Calculated properties

We ran PBE0-D3(BJ)//ωB97X-D3(BJ) on the gas-phase ion-pair formation e⁻ + H2 → H⁺ + H⁻ + e⁻ (parent molecule: hydrogen) (remark: not checked against measurements) and found that its thermochemical threshold E_th(0 K) is 17.30 eV.
We ran rev-vdW-DF2 on Ta(NH)Br3(ads) → TaNBr3(ads) + H(ads) on ε-TaN(10-11) (N termination) (remark: this method puts whole depositions too far uphill) and found that its ΔE_rxn (species adsorbed separately) is -1.10 eV.
When the gas-phase reaction Zr(NEt2)4 + NH3 → Zr(NH2)(NEt2)3 + HNEt2 is calculated with PBE0-D3(BJ) (remark: not checked against measurements; the barrier from the reactants' complex may be much higher), the H_TS − ΣH(separated reactants) at 298 K, one step is 15.6 kJ/mol and the ΔS‡ (298 K, 1 bar), one step, relative to separated reactants is -179 J/(mol K).
We ran scalar-relativistic MP2 on a single gas-phase pair of neutral Co and Ta atoms (state: lowest found, energy reference: free atoms) (remark: not checked against measurements; lacks spin-orbit coupling, which matters here; less sure, as one determinant describes the pair poorly; far from CCSD(T), as second order isn't enough) and found that its energy relative to the separated atoms at R = 1.8 Å is -5.105 eV and its energy relative to the separated atoms at R = 2 Å is -4.073 eV.
When Mg on Al's site next to Si on Al's site in wurtzite AlN (space group P63mc) (in its lowest form at each charge) is calculated with HSEsol (remark: not checked against measurements), the relaxation volume ΔV_rel of the 0 charge state is 1.0 Å^3, the rate of change of formation energy with (001) in-plane biaxial tensile strain at charge 0 is -33 meV/%, the dE_f/dε for uniaxial stress ∥ [100] (ε > 0 in tension, q = 0, min. over orientations) is -21 meV/% and the dE_f/dε for uniaxial stress ∥ [100] (ε > 0 in tension, q = 0, max. over orientations) is -7 meV/%.
We ran PBE0-D3(BJ)//ωB97X-D3(BJ) on the gas-phase dissociative electron attachment e⁻ + TiCp(OMe)2 → Ti(OMe)2⁻ + Cp (remark: not checked against measurements) and found that its thermochemical threshold E_th(0 K) is 3.58 eV.
When C at the fcc Ir Σ9 (221)[1-10] symmetric tilt GB (solute concentration at the boundary of 1 atom/0.89 nm²) is calculated with r²SCAN (remark: this method missed its lab check), the E_seg at the most stable segregation site, relative to an interstitial site in bulk Ir (negative if bound) is -1.74 eV.
We ran GGA-PBEsol on the CsCl-type IrAl(110) / 7.9 N atoms per nm² / CsCl-type IrAl(110) junction (listed from the bottom up, close-packed rows parallel) (remark: the same calculation in r2SCAN missed its lab check; an idealized interface; the parted faces rebuild; a lower structure may exist) and found that its W_sep (weakest cleavage plane) is 2.91 J m⁻².
We ran optB88-vdW//r2SCAN+rVV10 on the reaction Ru(tmm)(CO)3 → Ru(tmm)(CO)2* + CO* (Ru(tmm)(CO)3 = tricarbonyl(trimethylenemethane)ruthenium) at a full inhibitor layer of butylphosphonic acid (bound by BuPO3H2 → PC4H10O3* + ½ H2; 5.6 per nm²), less one molecule per cell, on TiN(100) (clean surface) (in-plane cell area 1.78 nm²) (remark: not checked against measurements; from a constrained structure, not a true saddle) and found that its E_TS relative to the separated reactants is 3.33 eV, its activation barrier from the adsorbed state is 4.03 eV and its E_TS(inhibited) − E_TS(uninhibited), each at its best site is 3.91 eV.
We ran r²SCAN on an O atom (neighbours Zn at 1.94 Å (which has 4 O), Zn at 1.95 Å (4 O), Zn at 2.01 Å (4 O), Zn at 2.03 Å (4 O); 2.41 Å from the defect) at interstitial H (charge 0; as H on metal; nearest metals Zn at 1.7 Å, Zn at 1.7 Å, Zn at 2.5 Å, Zn at 2.9 Å and Zn at 3.0 Å) in amorphous oxide of In and Zn in the atomic ratio 1:5 (remark: a learned potential made the glass; the structure isn't a minimum in HSE06; this form is never the stable one in HSE06) and found that its s-like net spin within the atom's PAW radius is 0.003 electrons and its p-orbital spin population in the atom's PAW sphere is 0.093 electrons.
We ran LAK on r2SCAN geometries on an O atom (bonded to 2 In, 1 Ga and 1 Zn; 3.82 Å from the defect) at an O vacancy holding one H (charge +1; as H on metal; the missing O was bonded to 1 In and 2 Ga; nearest metals Ga at 1.8 Å, In at 2.2 Å, Ga at 2.9 Å, Ga at 3.4 Å and Ga at 3.6 Å) in amorphous In-Ga-Zn oxide (In:Ga:Zn = 2:3:1) (remark: such values missed their lab check; a learned potential made the glass; includes a lasting rearrangement of the glass) and found that its nuclear quadrupole coupling constant C_Q of ¹⁷O is 1.58 MHz.
When an O atom (bonded to 2 Ga and 1 Zn; 2.84 Å from the defect) at an O vacancy (charge +2; the missing O was bonded to 2 Ga and 1 Zn; nearest metals Zn at 2.7 Å, Ga at 2.7 Å, Ga at 3.1 Å, Zn at 3.7 Å and Ga at 3.8 Å) in amorphous oxide of Ga and Zn in the atomic ratio 1:1 is calculated with r²SCAN (remark: not checked against measurements; a learned potential made the glass; without the cell's charged background, about 0.2 eV higher per unit of positive charge; with the core hole its sign may differ), the initial-state O 1s binding energy relative to the average for oxygen in the defect-free film is 0.39 eV and the O 1s binding energy shift in the initial-state approximation, relative to the same atom without the defect is 0.24 eV.
We ran LAK ΔSCF on r2SCAN geometries on the O atom (of those within 4 Å) whose 1s level changes most at interstitial H (charge -1) in amorphous In-Ga oxide (In:Ga = 1:1) (remark: not checked against measurements; a learned potential made the glass; without the cell's charged background, about 0.2 eV higher per unit of positive charge; some sites include a lasting rearrangement of the glass; most sites probably have a lower form) and found that its O 1s BE shift vs. the defect-free film's O mean (average of 16 sites) is -0.20 eV, its O 1s chemical shift with respect to the average O 1s binding energy in the defect-free film, lowest of 16 sites is -0.81 eV, its shift in O 1s core-electron binding energy (ΔCEBE) from the O average of the film without defects, maximum of 16 sites is 0.59 eV, its ΔE_B(O 1s) averaged over the 5 sites with a first coordination shell of 2 In and 1 Ga, measured from the mean O value in the film without defects is -0.44 eV and its ΔE_B(O 1s) averaged over the 6 sites with a first coordination shell of 1 In and 2 Ga, measured from the mean O value in the film without defects is -0.01 eV.
We ran r²SCAN on SnO2 (tetragonal, P42/mnm) with 2.08% W occupancy of the Sn site (5.7×10²⁰ cm⁻³) (periodic neutral impurities, r2SCAN lattice of the undoped host, spin-orbit coupling neglected) (remark: not checked against measurements) and found that its rigid-band Fermi level above the CBM of the pristine host at the same electron density is 0.899 eV and its N(E_F) of the undoped host with rigid bands filled to the same electron concentration is 1.2e+21 per eV per cm³.
We ran r2SCAN+rVV10 on HfO2 (polar orthorhombic, No. 29) doped with La and Nb on 3.12% and 3.12% of the cation sites respectively (cell relaxed to zero stress, single Hf30LaNbO64 SQS, all units switched together via the tetragonal structure) and found that its mean anion travel with respect to the cation sublattice is 0.571 Å and its path-averaged Z* per anion is -1.95 e.
We ran RPBE//rev-vdW-DF2 on SiHBr3 adsorbed on the TiSi2 (131) facet terminated by silicon and titanium (C54 structure, a axis shortest, c axis longest) (remark: the same calculation in rev-vdW-DF2 missed its lab check; some starts fell apart, so it may be short-lived) and found that its adsorption energy, with more negative values meaning stronger binding is -0.17 eV and its formation energy (gas-phase references: HBr, SiH4, H2) is -2.23 eV.
We ran CCSD(T)//ωB97X-D3(BJ) on the gas-phase bond fission of NiOBr yielding NiO + Br (remark: not checked against measurements) and found that its bond dissociation energy D_0 is 2.76 eV.
We ran LC-ωPBE-D3(BJ)/SMD//B3LYP-D4 on the rupture of the Si–N linkage of Si(NH2)2(OH)–NHSiH3 (a molecular model of silicon nitride) by H3PO4 and H3O⁺ acting together in water (3 additional explicit water molecules, 1 M preassociated etchant, associative pathway) (remark: this method missed its lab check) and found that its Gibbs energy change ΔG for forming the prereaction complex from the separated reactants at 25 °C is -40.2 kJ/mol, its G_rel of the 1st TS (forming Si–O bond, 25 °C, zero at separated reactants) is -34.8 kJ/mol, its Gibbs free energy of the first intermediate (adduct) relative to the separated reactants at 25 °C is -104.5 kJ/mol, its Gibbs free energy of the second transition state (H transfer) relative to the separated reactants at 25 °C is -59.1 kJ/mol, its free energy of intermediate 2 (an adduct) with respect to the isolated reactants at 25 °C is -79.0 kJ/mol and its Gibbs free energy of TS3 (H transfer) relative to the separated reactants at 25 °C is -65.5 kJ/mol.
We ran r2SCAN with HSE06 band edges on the point defect C_i in rhombohedral BaTiO3 (optimal growth conditions for doping, C at 0 eV on a chemical-potential scale where the pure element is 0) (remark: a lower state may be missing; not checked against measurements) and found that its ΔE_f(q = -2) with the Fermi energy at the VBM is 11.87 eV and its defect formation energy with E_F halfway between the VBM and CBM is 1.87 eV.
When O_i at the fcc Cu asymmetric Σ75 (3 -4 0)/(2 -11 10) GB (52.2° misorientation) (ML-potential energy ranking 13 of 96 (1 = lowest energy), solute loading 1.04 atoms per nm²) is calculated with RPBE (remark: not checked against measurements; may depend on the cell's size), the E_seg relative to the most stable site in bulk Cu (negative if bound) is -0.88 eV.
When the point defect Pt_Ga in ZB GaAs (total magnetization (μB): 1 for q = 0, 0 for q = -1) is calculated with DD-r2SCAN (remark: the spin is unsure; a lower electronic state was found; such values missed their lab check), the Franck–Condon shift d_FC in charge state 0, from the geometry of charge state -1 is 0.18 eV, the Huang–Rhys factor for lattice relaxation after the charge-state change -1 → 0, evaluated in charge state 0 is 16, the effective vibrational energy ħΩ of the charge 0 state along the 0/-1 configuration coordinate is 10 meV, the Franck–Condon shift d_FC in charge state -1, from the geometry of charge state 0 is 0.15 eV, the Huang–Rhys factor for lattice relaxation after the charge-state change 0 → -1, evaluated in charge state -1 is 15 and the effective vibrational energy ħΩ of the charge -1 state along the 0/-1 configuration coordinate is 9 meV.
We ran optB88-vdW//rev-vdW-DF2 on the elementary step CH3C(CH2)CHC(CH3)CH2O* + O* → CH3C(CH)CHC(CH3)CH2O* + OH* on Ru(10-11) (remark: not checked against measurements) and found that its ΔE_rxn (species adsorbed separately) is 0.07 eV.
We ran r²SCAN on an In atom (bonded to 5 O; 3.95 Å from the defect) at interstitial H (charge +1; as a hydroxyl; nearest metals Ga at 2.3 Å, Ga at 2.3 Å, Zn at 2.5 Å, In at 2.9 Å and In at 3.0 Å) in low-density a-InGaZnO4 model with ρ = 5.53 g·cm⁻³ (remark: not checked against measurements; a learned potential made the glass; includes a lasting rearrangement of the glass; without the cell's charged background, about 0.2 eV higher per unit of positive charge; with the core hole its sign may differ) and found that its initial-state In 1s binding energy relative to the average for indium in the defect-free film is -0.18 eV and its In 1s binding energy shift in the initial-state approximation, relative to the same atom without the defect is -0.04 eV.
We ran r2SCAN+rVV10//rev-vdW-DF2 on the reaction Mo(C6H6)* + O* → Mo* + cyclo[CH(O)CHCHCHCHCH]* on Mo(321) (remark: this method puts whole depositions too far uphill) and found that its ΔE_rxn (species adsorbed separately) is 1.82 eV.
We ran PBE0-D3(BJ)//ωB97X-D3(BJ) on the gas-phase dissociative electron attachment e⁻ + 1-C4F8 → C2F5 + C2F3⁻ (parent molecule: octafluoro-1-butene) (remark: not checked against measurements) and found that its thermochemical threshold E_th(0 K) is 2.24 eV.
We ran scalar-relativistic Hartree-Fock on a single gas-phase pair of neutral Xe and La atoms (lowest electronic state found, head-on collision, vs. center-of-mass energy) (remark: not checked against measurements) and found that its minimum internuclear distance at a collision energy of 1000 eV is 0.757 Å and its minimum internuclear distance at a collision energy of 3000 eV is 0.540 Å.
When gaseous BF(NH2)⁺ (singlet, cation of: amidofluoroboron) is calculated with ωB97X-D3(BJ), the B–F distance is 1.243 Å, the B–N distance is 1.325 Å and the F-B-N bond angle is 180 deg.
We ran ωB97M-V//r2SCAN+rVV10 on the reaction AsH3 → AsH2* + H* on amorphous HfO2 surface bearing 6.7 OH groups per nm² (in-plane cell area 1.19 nm²) (remark: not checked against measurements; one patch of a glass that a learned potential made) and found that its energy of the adsorbed products relative to the separated reactants is 1.36 eV.
When an In atom (bonded to 5 O; 2.81 Å from the defect) at interstitial H (charge -1; as H on metal; nearest metals In at 1.8 Å, Zn at 1.8 Å, In at 2.8 Å, Zn at 2.8 Å and Zn at 3.0 Å) in amorphous 3:1:2 indium-gallium-zinc oxide is calculated with HSE06 on r2SCAN geometries (remark: such values missed their lab check, which had only other elements; a learned potential made the glass; usually not the lowest form at this charge; includes a lasting rearrangement of the glass), the ¹¹⁵In C_Q is -288 MHz.
When the protolytic elimination of HCl from WCl6 + HI to form WCl5I in the gas phase is calculated with r2SCAN-D4//ωB97X-D3(BJ) (remark: the same calculation in ωB97M-V missed its lab check on transition metals' reaction enthalpies), the ΔH of reaction at 298 K is 12.4 kJ/mol.
We ran HSE06 on r2SCAN+rVV10 geometries on indium-doped HfO2 in the polar Pca2_1 phase, In on 6.25% of cation sites with compensating V_O on 1.56% of O sites ((111) layer biaxially strained by -2%, one Hf30In2O63 quasirandom cell, no configurational averaging) (remark: not checked against measurements) and found that its calculated band gap (counting any defect levels) is 5.09 eV.
When wurtzite ZnO with gallium substituted on 8.33% of cation sites and a compensating cation-vacancy concentration of 4.17% of cation sites (fully relaxed Zn42Ga4O48 supercell, one special quasi-random structure) is calculated with r2SCAN+rVV10 (remark: this method missed its lab check), the ε_xx^∞ (x ⊥ c) is 4.23 and the high-frequency dielectric constant parallel to the c axis is 4.29.